W2B [I4/mcm] by PBEsol → density of states within about 0.4 eV of the Fermi level 0.540 states/eV per atom